Task: estimate the DFT (PBEsol) result for the (100) surface plane of ordered Si0.5Sn0.5 in Pmna, #53 (4.2 Å film, hydrogen-capped).
Answer: surface energy relative to the bulk and H2 molecules 0.252 J/m²

Q: What does r2SCAN meta-GGA give for S_P in WPO5 in C2/c, #15 (1 in 4)?
A: The density of states within about 0.4 eV of the Fermi level is 0.419 states/eV per atom.